Computed values

Task: estimate the r²SCAN+rVV10 result for the etch step (*O)2Si(OH)2 + HF(g) + NH3(g) → (*O)SiF(OH)2 + *OH + NH3(g) (HF breaking the Si-O back bond, with NH3 as the proton's relay) on α-quartz SiO2(0001) with 9.7 geminal silanols per nm² (1.44 nm² cell).
Answer: zero-point correction to the activation barrier (from the adsorbed state) 0.07 eV